Simulation summary

r2SCAN run on O solute at the (10-13)[1-210] STGB in hcp Ru, interstitial, 4.5 solute atoms per nm² finished: shortest O–Ru interatomic distance = 1.93 angstrom, QTAIM (Bader) atomic charge of the O solute = -1.03 e, change in grain boundary normal expansion with respect to the clean boundary = 0.28 angstrom